DFT results

Formula & Space group & Method & Result \\
\hline
orthorhombic MnZn2Br6 & Ibam & r²SCAN+U+rVV10 & electric field gradient V_zz at Zn 1.79 ×10²¹ V/m²; Zn quadrupolar asymmetry parameter η_Q 0.56; absolute value of the nuclear quadrupole coupling constant of zinc 5.27 MHz; highest Zn NQR frequency 1.50 MHz; electric field gradient V_zz at Mn 3.02 ×10²¹ V/m²; Mn quadrupolar asymmetry parameter η_Q 0.58 \\
orthorhombic Bi2RuLa5 & Pnma & r²SCAN+rVV10 & volume 31.7 Å³ per atom \\
cubic Pt2Ca2O7 & Fd-3m & r²SCAN & net magnetic moment μ 0.18 μB per atom \\
monoclinic OsBiSr2O6 & C2/m & r²SCAN shifted to the HSE06 gap & long-wavelength limit of the optical refractive index n_∞ 2.43; high-frequency relative permittivity 5.92; 589 nm refractive index 2.78; optical birefringence (λ → ∞) 0.081; birefringence value (Δn) at λ = 589 nm 0.169; lowest photon energy with direct absorption coefficient α_dir ≥ 1 μm⁻¹ 2.28 eV \\
Ca3Ag2In7 & R-3m & r²SCAN & imaginary part of the interband dielectric function at 3 eV 12; imaginary part of the interband dielectric function at 5 eV 3.6 \\
cubic Rh3SmC & Pm-3m & r²SCAN & Sm 5d contribution to N(E_F) in states per eV per Sm atom 0.020; Rh 4d contribution to N(E_F) in states per eV per Rh atom 0.14; C 2p contribution to N(E_F) in states per eV per C atom 0.080 \\
rhombohedral IrV2N & R3m & r²SCAN & density of states at the Fermi energy 0.73 per eV per atom \\
hexagonal NiRbI3 & P63/mmc & r²SCAN+U+rVV10 & absolute value of the nuclear quadrupole coupling constant of nickel 1.95 MHz; highest Ni NQR frequency 0.988 MHz; electric field gradient V_zz at I -26.3 ×10²¹ V/m²; I quadrupolar asymmetry parameter η_Q 0.58; absolute value of the nuclear quadrupole coupling constant of iodine 437 MHz; highest I NQR frequency 124 MHz \\
tetragonal Pd4La2Ge3As & P4mm & r²SCAN & absorptive part ε_2 of the interband dielectric function averaged from 800 to 2500 nm 21 \\
CdBeO2 & Pna21 & r²SCAN & ⟨V_Bader⟩(Cd) 14.8 Å³; ⟨V_Bader⟩(Be) 1.4 Å³; ⟨V_Bader⟩(O) 12.9 Å³ \\
triclinic Ti11Ba4O26 & P1 & r²SCAN & m_e* 11.00 m_0 \\
orthorhombic GaBiSr2Te5 & Cmc21 & r²SCAN+rVV10 & shortest Ga–Te bond length 2.58 Å; shortest Bi–Te bond length 2.98 Å; shortest Sr–Te bond length 3.34 Å \\
SrScRh2 & P4/mmm & r²SCAN & CIE 1976 lightness 74; CIE a* 2; b* value 7; chroma C* 7 \\
orthorhombic Ga5Cu6La3 & Immm & r²SCAN & imaginary part of the interband dielectric function at 0.5 eV 84; imaginary part of the interband dielectric function at 0.75 eV 57; imaginary part of the interband dielectric function at 1 eV 37; imaginary part of the interband dielectric function at 1.25 eV 27; imaginary part of the interband dielectric function at 1.5 eV 23; imaginary part of the interband dielectric function at 2 eV 18 \\
orthorhombic ThRa2S4 & Pbam & r²SCAN+rVV10 & E_above_hull 13 meV/atom; atomisation energy per atom 5.48 eV atom⁻¹; density 6.01 g/cm3; energy of formation including the spin-orbit interaction -2.331 eV atom⁻¹ \\
NdIrGe & Pnma & r²SCAN & imaginary part of the interband dielectric function at 0.5 eV 69; imaginary part of the interband dielectric function at 0.75 eV 55; imaginary part of the interband dielectric function at 1 eV 41; imaginary part of the interband dielectric function at 1.25 eV 29; imaginary part of the interband dielectric function at 1.5 eV 14; imaginary part of the interband dielectric function at 2 eV 14 \\